Calculated properties

Within HSE06, a Cl–Be defect pair (Cl<sub>O</sub>–Be<sub>Ga</sub>) in monoclinic gallium oxide (charge +1, spin 1/2, on the Ga site with 4 O at a mean 1.84 Å and the O site with 3 Ga at a mean 1.91 Å, about C1 symmetry, nucleus: Ga with 4 O at 1.82 to 1.94 Å, 1.94 Å from the atom with the most spin) is found to have a net spin on the atom (in its Voronoi cell) of -0.006 electrons, a net s spin on the atom (in its PAW sphere) of -0.003 electrons, a net p spin on the atom (in its PAW sphere) of -0.007 electrons and a net d spin on the atom (in its PAW sphere) of 0.003 electrons.